At the r2SCAN meta-GGA level, tetragonal K$_{3}$NpO$_{2}$F$_{5}$ (I4$_{1}$/a) shows a density of 4.29 g/cm³. According to r2SCAN+rVV10, monoclinic Pb$_{2}$HgO$_{2}$I$_{2}$ (C2/m) has a hole DOS effective mass of 2.9 m0, a 300 K effective density of valence-band states N$_{V}$ of 1.3e+20 cm^-3 and a VB1–VB2 splitting of 0.06 eV. According to r2SCAN+U, trigonal NiPtIrO$_{6}$ (P-31c) has a G-modulus of 71.1 GPa, a Young's modulus of 185 GPa, a Poisson's ratio ν of 0.30, a density of 9.29 g/cm³, a hydrostatic bulk modulus of 146 GPa and a universal elastic anisotropy index of 0.86. At the r2SCAN meta-GGA level, monoclinic MgCoGa$_{2}$ (P2$_{1}$/c) shows a NN Co–Ga separation of 2.37 angstrom and a NN Mg–Co separation of 2.68 angstrom. At the r2SCAN+rVV10 shifted to the HSE06 gap level, trigonal CsSrAsCl$_{6}$ (P312) shows a refractive index perpendicular to the c axis at 589 nm of 1.84 and a refractive index at 589 nm for light polarized along c of 1.83. According to r2SCAN+rVV10, rhombohedral NaSr$_{2}$InBr$_{6}$ (R3) has a hole effective mass in the ab plane of 8.1 m0 and a hole eff. mass (c direction) of 2.9 m0. At the r2SCAN meta-GGA level, tetragonal Mg$_{3}$Ni$_{2}$Ag (P4/mmm) shows a Bader partial charge averaged over Mg sites of 1.55 e, a Bader partial charge averaged over Ni sites of -1.73 e and a Bader partial charge averaged over Ag sites of -1.20 e. According to r2SCAN+rVV10, C4H12Cl2PdS2 (P21/c) has an electron effective mass of 2.10 m0.